{"formula": "WMoO5", "sg": "Amm2, no. 38", "xc": "hybrid DFT (HSE06)", "bulk modulus B [GPa]": 246}
{"formula": "AuPdPt10", "sg": "C2/m, no. 12", "xc": "DFT (r2SCAN)", "bulk modulus B [GPa]": 252}
{"formula": "VMoTi2N4", "sg": "P3m1, no. 156", "xc": "DFT-PBEsol", "bulk modulus B [GPa]": 318}
{"formula": "PtSrTe", "sg": "I4_1md, no. 109", "xc": "hybrid DFT (HSE06)", "bulk modulus B [GPa]": 70}
{"formula": "Rh5Ti", "sg": "Cmmm, no. 65", "xc": "DFT-PBEsol", "bulk modulus B [GPa]": 269}
{"formula": "Pb3S2Cl2", "sg": "C2/m, no. 12", "xc": "DFT-PBEsol", "bulk modulus B [GPa]": 22}
{"formula": "MnPtRhTa", "sg": "I-4m2, no. 119", "xc": "MACE-MPA-0 (machine-learned potential)", "bulk modulus B [GPa]": 207}
{"formula": "Mg4NbSO4", "sg": "I4/m", "xc": "DFT-PBEsol", "bulk modulus B [GPa]": 137}